orthorhombic BaI2 in Pnma, (001) surface, 16.3 Å film; rSCAN; electron affinity (EA): 2.25 eV
InSb, (110) facet, 4.7 Å film; HSE03; ionization potential: 5.11 eV; vs experiment: ionisation energy 4.84 eV (single crystal, (110) face, 1x1 surface)
HfBr4 in P2/c; r²SCAN+D3(BJ); theoretical energy band gap: 3.51 eV
In5P2Sb3 in Imm2; r²SCAN; cell volume per atom: 31.1 A^3/atom
HfTaAlC in P-3m1, neutral C vacancy (next to 6 Ta), 32-atom cell; r²SCAN; DOS within ~0.4 eV of EF: 0.403 states/eV per atom
delafossite CuInO2 in R-3m; PBEsol; theoretical minimum direct energy gap: 0.778 eV
Ga3AlIn2N6 in P31m, (10-10) facet, 4.9 Å film; PBEsol; average nearest-neighbor distance: 1.911 Å; distance between the top and bottom atomic planes of the slab: 3.266 Å; minimum distance between any two atoms: 1.847 Å
LiCoO2 in P4/mmm, (110) facet, 8.3 Å film; WC; magnetic moment per atom: 0.58 μ_B/atom
Zr2MoRh3 in R-3m, Nb(Zr) center, under -1.5% of biaxial strain in the (0001) plane ({111} on the underlying cubic axes), 1 in 8; PBE; unit-cell edge length a: 5.265 Å; c: 12.51 Å; avg. dopant–NN distance (16 neighbors): 3.074 Å; lattice volume change on a per-atom basis: -0.352 %
1T-SnSSe, 2D sheet, 1 layer; HSEsol (remark: doubtful); ionization potential: 6.86 eV
ordered HfSe1.5Te0.5 in P3m1; r²SCAN; DOS within ~0.4 eV of EF: 0.285 states/eV per atom
ZnSe in I-4m2, P(Se) center, under -1% of biaxial strain in the (001) plane, 1 in 16; PBE; unit-cell edge length a: 4.012 Å; c: 5.750 Å; avg. dopant–NN distance (4 neighbors): 2.322 Å; lattice volume change on a per-atom basis: -0.643 %
AuAg3 in C2/m, (001) surface, 4.9 Å film; EAM (force field); surface energy σ: 1.14 J m⁻²
CdI2-type MgI2, 2D sheet, 3 layers; PBE+D3(BJ); average nearest-neighbor distance: 2.914 Å; z_max − z_min of the atomic positions: 17.04 Å; mean interlayer d-spacing: 6.840 Å
willemite-II Si3N4, Ga(Si) center, 1 in 12; r²SCAN; theoretical largest Eg near the Fermi energy: 4.495 eV; theoretical gap between the highest occupied and lowest unoccupied levels: 0.000 eV; vs experiment: undoped Si3N4 (amorphous): band gap 5.0 eV (stoichiometric)
Sn2PtSSe5 in Cm; PBE+D3(BJ); B0: 36 GPa
ordered AgIn0.5Ga0.5Te2 in I-4, Cd(Ga) center, 1 in 4; LDA; unit-cell edge length a: 6.308 Å; c: 12.35 Å; avg. dopant–NN distance (4 neighbors): 2.755 Å; lattice volume change on a per-atom basis: 0.699 %
MgZnTe2 in R3m; PBEsol; ΔHf: -0.59 eV/atom
ordered Sr0.5Ca0.5WO4 in I-4, Ta(W) center (site 1 of 2), 1 in 4; HSE06; theoretical largest Eg near the Fermi energy: 4.679 eV; theoretical gap between the highest occupied and lowest unoccupied levels: 0.291 eV; net magnetic moment of the simulation cell (spin only): 1 μB; largest single-site spin moment (m_max): 0.335 μB
ordered GaSe0.75S0.25, 2D sheet; SevenNet-l3i5+D3(BJ) (machine-learned potential); ΔE_mix vs. isostructural 2D GaSe and 2D GaS: 2.565 meV per atom
CdSnPSb in R3m, (11-20) facet, 6.6 Å film; PET-OMat-S+D3(BJ) (machine-learned potential); surface energy σ: 0.63 J m⁻²
PdAuSn2, slab model of the (10-10) surface, about 15 Å thick; LDA; DOS within ~0.2 eV of EF: 0.461 states/eV per atom
B2O3 in R-3c, 2D sheet, 3 layers; rev-vdW-DF2; electron affinity (EA): 2.56 eV
ordered Zr0.5Ti0.5N in R-3m; PBEsol; ΔHf: -1.92 eV/atom
Zr8SiCN6 in C2/m; r²SCAN; average distance from C to its 6 nearest neighbors: 2.342 Å; average distance from Si to its 6 nearest neighbors: 2.491 Å
YScGa4N6 in Cm, Zn(Ga) center (site 2 of 2), 12.5% Zn; HSE06; theoretical largest Eg near the Fermi energy: 3.229 eV; net magnetic moment of the simulation cell (spin only): 1 μB; largest single-site spin moment (m_max): 0.229 μB
ordered Ba0.5Sr0.5TiO3 in P4mm, V(Ti) (q = 0) center (5-fold site), 30-atom cell; PBE; average displacement of first-nearest-neighbor atoms away from the defect site: 0.162 Å; maximum atomic displacement in the host lattice: 0.243 Å
Ti2Co4AgAl in Cmmm, (100) facet, 12.1 Å film; PBEsol; average nearest-neighbor distance: 2.446 Å; distance between the top and bottom atomic planes of the slab: 11.34 Å; minimum distance between any two atoms: 2.354 Å
BiTeI in P3m1, sheet, 1 layer; PET-OMat-S+D3(BJ) (machine-learned potential); cleavage energy: 0.28 J m⁻²
Cd2SSe in R-3m, (11-20) surface, 5.9 Å film; r²SCAN; vacuum work function: 5.03 eV
Hf2Ti2C3N in R-3m; r²SCAN; DOS within ~0.4 eV of EF: 0.206 states/eV per atom
SnGeS2Se2 in Pm, sheet, 3 layers; vdW-DF-C09 (remark: doubtful); ionization potential: 5.76 eV